Calculated properties

## Al0.75Sc0.25N:Ge with compensating cation vacancies, layered hexagonal with the layers fixed flat, cation-site fractions 18.8% Ge and 6.25% vacant, 0 GPa, Al24Sc12Ge9N48 quasirandom supercell, single configuration
r2SCAN+rVV10 results
effective coordination number of N: 4.0
mean bond length of N: 1.972 Å

## wurtzite GaN co-doped with Ca (12.5% of cation sites) and Hf (12.5% of cation sites), 0 GPa, Ga36Ca6Hf6N48 quasirandom supercell, single configuration
r2SCAN+rVV10 results
effective coordination number of N: 3.7
mean bond length of N: 1.980 Å

## Al0.67Sc0.33N in the flat-layer P6_3/mmc-type hexagonal structure (planarity imposed), 16.7% of cation sites occupied by Ga, -3% biaxial strain relative to the wurtzite phase's (0001) plane, one Al24Sc16Ga8N48 SQS cell
r2SCAN+rVV10 results
effective coordination number of N: 3.1
mean bond length of N: 1.835 Å

## Al0.83Sc0.17N in the flat-layer P6_3/mmc-type hexagonal structure (planarity imposed), 12.5% of cation sites occupied by Lu, 0 GPa, Al34Sc8Lu6N48 quasirandom supercell, single configuration
r2SCAN+rVV10 results
effective coordination number of N: 4.4
mean bond length of N: 2.011 Å

## AlN:Ca,Si (8.33 and 8.33 cat%, respectively), layered hexagonal structure with the layers fixed flat, -2% biaxial strain relative to the wurtzite phase's (0001) plane, one Al40Ca4Si4N48 SQS cell
r2SCAN+rVV10 results
effective coordination number of N: 3.1
mean bond length of N: 1.780 Å

## antipolar Hf0.5Zr0.5O2 (Pbca, No. 61) with 3.12% N occupancy of the anion positions and 1.56% of the O positions unoccupied to compensate, 0 GPa, Hf16Zr16O61N2 quasirandom supercell, single configuration
r2SCAN+rVV10 results
effective coordination number of N: 3.8
mean bond length of N: 2.123 Å

## zincblende Al0.67Sc0.33N with 18.8% Si and 6.25% charge-compensating vacancies on the cation sublattice, 0 GPa, Al20Sc16Si9N48 quasirandom supercell, single configuration
r2SCAN+rVV10 results
effective coordination number of N: 3.2
mean bond length of N: 1.884 Å

## rock salt Ga0.75Sc0.25N with B on 12.5% of the cation sites, stress-free, one quasi-random Ga30Sc12B6N48 cell
r2SCAN+rVV10 results
effective coordination number of N: 4.1
mean bond length of N: 1.924 Å